According to optB88-vdW, a (1 1 0) slab of tetragonal SrH4N2 (I41/amd) (film thickness 9.6 Å) has an E_vac − E_CBM of 2.20 eV. According to DFT-PBEsol, iron on the selenium site (FeSe) (site 1 of 2) in ε-indium(II) selenide (x_Fe = 25%) (remark: doubtful: the moment doesn't fit the electron count, so bands are partly filled on this k-mesh) has a total spin magnetic moment of the cell of 2.506 μ_B and a maximum local spin moment of 2.653 μ_B. According to DFT-r2SCAN, cubic BaCd (Pm-3m) has an a of 4.230 Å, a ρ of 5.477 g/cm³, a mean nearest-neighbor separation of 3.664 Å and a shortest interatomic distance of 3.664 Å. When BaCd (Pm-3m) is measured, a = 4.215 Å (bcc). At the PET-MAD-S 1.6 (machine-learned potential) level, a neutral missing titanium atom (VTi) (site 2 of 3) in triclinic Ti5N2 (P-1) (28-atom host supercell, N-rich regime) shows a formation energy of 1.57 eV. At the HSE06+D3(BJ) level, SbAsSSe2 (Cm) (remark: doubtful: it includes the strain energy of another functional's geometry) shows an energy relative to the composition-weighted average of Sb2SSe2 and As2SSe2 in their R-3m forms of 1.128 meV/atom. At the DFT-HSE06 level, a (010) film of LaYIrGa (about 10 Å thick (on the ordered crystal's own axes), with Al for the outermost Ga) shows a calculated E_g of 0.00 eV. At the DFT-PBEsol level, tetragonal Cd4ZnS5 (I-4) shows an average volume per atom of 23.6 A^3/atom. According to DFT-HSE06, a (10-10) slab of hexagonal Au2Ag7 (P-62m) (film thickness 13.7 Å) (remark: doubtful) has a work function Φ of 4.40 eV. According to DFT-HSE06, a neutral lithium interstitial (Li_i) in trigonal Ba2MgF6 (P-3m1) (cell size N_atoms = 27) has a calculated max. energy gap near E_F of 9.534 eV and a calculated gap between the highest occupied and lowest unoccupied levels of 0.000 eV. At the r²SCAN+rVV10 level, sulfur on the selenium site (SSe) (site 1 of 2) in rhombohedral Pd3CuSe6 (R3) (substitution level 1/24) shows a N(E) within ~0.4 eV of E_F of 0.419 states/eV per atom. At the DFT-PBEsol level, the (010) surface of MoNiB2 (P21/m) (7.6 Å film) shows a work function Φ of 5.00 eV. At the DFT (LDA) level, zinc on the nickel site (ZnNi) (12-fold site) in tetragonal Ni7As2Te (I4/mmm) (x_Zn = 7.14%) shows a N(E) within ~0.4 eV of E_F of 0.748 states/eV per atom. According to DFT-HSE06, YGe2 (Fddd) has an average volume per atom of 21.7 A^3/atom. According to DFT-r2SCAN, GaB4P4Sb (I-4) has a CBM effective mass of 0.31 m_0. According to rVV10, a 2D sheet of monoclinic SrCaI4 (P2/m) (2-layer) has a hole effective mass (harmonic mean over directions) of 2.426 m_0. According to DFT-PBEsol, monoclinic Sn2Pb2HgSe5 (Cm) (remark: doubtful: the cell and its end members may not have kept one structure) has an energy relative to the composition-weighted average of Sn4HgSe5 and Pb4HgSe5 in their C2/m forms of 1.712 meV/atom.